Formula & Symmetry & Method & Result \\
\hline
GeIrNd & Pnma & DFT-PBE & density 11.18 g/cm³; formation energy ΔE_cp relative to the most competing phases -8 meV/atom; density of states at the Fermi level 0.50 per eV per atom \\
cryolite-type F6Na3Ti & - & DFT-r2SCAN & atomic volume 12.6 Å³/atom \\